Computed values

tetragonal CuZn₂InSe₄ in I-42m | r2SCAN+rVV10 | elongation of the equilibrium crystal habit 1.04 | equilibrium morphology flatness 1 | dominant facet family's share of the equilibrium crystal shape (ECS) area 55.8 % | area-averaged γ of the equilibrium crystal shape (ECS) 0.57 J/m² | E_form (5 nm NP) -0.568 eV per atom | particle sphericity from the Wulff construction 0.92